Calculations on the cyclo-CH2CH2CH2CH2CH2CH adsorption structure on Rh(111) with rev-vdW-DF2 yield a d(C_ads–Rh_surf), shortest of 2.12 Å and a maximum C–C bond distance in the adsorbate of 1.53 Å.